First-principles data

- WIr2Rh (space group No. 38): r2SCAN a-axis lattice constant 4.380 Å, cell parameter along the b axis 5.489 Å, length of lattice vector c 9.522 Å
- Sc4ZnS2 (space group P21/m), Cl substituting for S, 1 in 8: r2SCAN density of states within about 0.4 eV of the Fermi energy 0.629 states/eV per atom
- Sb2AsTeSe (space group No. 12): vdW-DF2 (remark: doubtful: it includes the strain energy of another functional's geometry) formation energy from the elements 0.02 eV per atom
- Mg2Pd3Si (space group R-3m), Ge substituting for Si, 1 in 4: r²SCAN+SOC (remark: doubtful: it includes the strain energy of another functional's geometry) energy of substitution 0.37 eV